Computed values

CpH adsorbed on bare Ru(0001), molecularly adsorbed at 0.99 per nm² | r2SCAN+rVV10 | sum of the net atomic Bader charges over the adsorbate: -0.36 e | adsorption-induced work function change: -0.99 eV
Sn(NMe2)4 adsorbed on Mo(110), with half a layer of O in threefold hollows (2×1), molecularly adsorbed at 0.89 per nm² | r2SCAN+rVV10 | sum of the net atomic Bader charges over the adsorbate: 0.24 e | adsorption-induced work function change: -1.18 eV